Calculated properties

TaW, (010) thin film, about 9 Å thick ({110} on the underlying cubic axes) by GGA-PBE → N(E) within ~0.2 eV of EF 0.813 states/eV per atom
HfWO4(101) (P4/mmm), 8.6 Å film by GGA-PBEsol → N(E) within ~0.2 eV of EF 0.555 states/eV per atom
ZrTiN2 (P4/mmm) by GGA-PBEsol → N(E) within ~0.2 eV of EF 0.404 states/eV per atom, mean Fermi velocity ⟨vF⟩ 7.517 10⁵ m/s
CoNiGeSi(110) (Pmm2), 4.5 Å film by GGA-PBE → N(E) within ~0.2 eV of EF 0.890 states/eV per atom
HfZrN2 (P4/mmm) by GGA-PBEsol → N(E) within ~0.2 eV of EF 0.307 states/eV per atom, mean Fermi velocity ⟨vF⟩ 10.13 10⁵ m/s, GH 165.9 GPa, modulus of elasticity (Hill average) 415.7 GPa, elastic stiffness constant C11 493.0 GPa, elastic stiffness constant C12 229.7 GPa
GaAl2(001) (C2/c), 9.2 Å film by DFT-LDA (remark: doubtful) → N(E) within ~0.2 eV of EF 0.500 states/eV per atom
hcp Hf(0001) (P63/mmc), 22.7 Å film by WC → N(E) within ~0.2 eV of EF 1.017 states/eV per atom
Sr2Pt2Cd(100) (Immm), 4.5 Å film by GGA-PBE (remark: doubtful) → N(E) within ~0.2 eV of EF 0.301 states/eV per atom
FeNiS4 (P2/m), (110) surface, 10.8 Å film by DFT-LDA (remark: doubtful) → N(E) within ~0.2 eV of EF 0.522 states/eV per atom
HfTi4N5 (Immm) by GGA-PBE → N(E) within ~0.2 eV of EF 0.419 states/eV per atom
α-Zr(11-20), 6.5 Å film by GGA-PBE (remark: doubtful) → N(E) within ~0.2 eV of EF 1.271 states/eV per atom
211 MAX phase Nb2AlC(10-10), 8.0 Å film by r²SCAN → N(E) within ~0.2 eV of EF 0.595 states/eV per atom
MnPdTe2(10-10) (P-3m1), 14.3 Å film by GGA-PBEsol → N(E) within ~0.2 eV of EF 0.514 states/eV per atom, spin polarisation in the vicinity of the Fermi level 16.76 %, max. atomic spin moment ms 3.806 μB
HfSnS2Se2 (P2/m) by rev-vdW-DF2 → N(E) within ~0.2 eV of EF 0.208 states/eV per atom
HfMoCN (P3m1) by GGA-PBE → N(E) within ~0.2 eV of EF 0.354 states/eV per atom, mean Fermi velocity ⟨vF⟩ 3.584 10⁵ m/s
Co2HfSi2(100) (I4/mmm), 3.7 Å film by WC → N(E) within ~0.2 eV of EF 0.873 states/eV per atom
B1 ZrN(001), 4.6 Å film by rev-vdW-DF2 → N(E) within ~0.2 eV of EF 0.492 states/eV per atom
CoNiSi4(100) (C2/m), 6.2 Å film by GGA-PBE (remark: doubtful) → N(E) within ~0.2 eV of EF 0.238 states/eV per atom
Co2Cu2Al(001) (I4/mmm), 7.3 Å film by GGA-PBEsol → N(E) within ~0.2 eV of EF 1.244 states/eV per atom, spin polarisation in the vicinity of the Fermi level -74.38 %, max. atomic spin moment ms 0.762 μB
IrPdGe2(010) (Pmc21), 18.6 Å film by r²SCAN → N(E) within ~0.2 eV of EF 0.198 states/eV per atom
CoAl2 (P-3m1) by r²SCAN → N(E) within ~0.2 eV of EF 0.449 states/eV per atom, mean Fermi velocity ⟨vF⟩ 5.414 10⁵ m/s, spin polarisation in the vicinity of the Fermi level -22.81 %, max. atomic spin moment ms 0.993 μB
SnGe (R-3m), (0001) surface, 14.1 Å film, hydrogen-capped by GGA-PBE (remark: doubtful) → N(E) within ~0.2 eV of EF 0.029 states/eV per atom
Ni3Sn3Bi(010) (Cm), 10.2 Å film by GGA-PBEsol → N(E) within ~0.2 eV of EF 0.586 states/eV per atom
Fe3Pt, (111) thin film, about 9 Å thick by GGA-PBEsol → N(E) within ~0.2 eV of EF 1.218 states/eV per atom, spin polarisation in the vicinity of the Fermi level -74.95 %, max. atomic spin moment ms 2.808 μB
Co (Fm-3m), (001) surface, 15.6 Å film by GGA-PBEsol → N(E) within ~0.2 eV of EF 1.163 states/eV per atom, spin polarisation in the vicinity of the Fermi level -74.42 %, max. atomic spin moment ms 1.809 μB
ThCr2Si2-type BaPd2As2 (I4/mmm), (100) surface, 6.8 Å film by GGA-PBE (remark: doubtful) → N(E) within ~0.2 eV of EF 0.581 states/eV per atom
TaAl12, (001) film, about 8 Å thick by GGA-PBE (remark: doubtful) → N(E) within ~0.2 eV of EF 0.404 states/eV per atom
Cu3Sn (P63/mmc), (0001) surface, 6.3 Å film by r²SCAN+SOC (remark: doubtful: the k-mesh, or the interpolation on it, may be too coarse) → N(E) within ~0.2 eV of EF 0.395 states/eV per atom
Ta2W2Mo(010) (Cm), 4.5 Å film by r²SCAN+rVV10 → N(E) within ~0.2 eV of EF 1.184 states/eV per atom
CaMgSi(11-20) (P-6m2), 6.9 Å film by GGA-PBEsol → N(E) within ~0.2 eV of EF 0.725 states/eV per atom
B20 RhSn(001), 7.6 Å film by optB88-vdW → N(E) within ~0.2 eV of EF 0.596 states/eV per atom
Cu2NiSn (Pmmn), (100) surface, 6.4 Å film by GGA-PBEsol → N(E) within ~0.2 eV of EF 0.537 states/eV per atom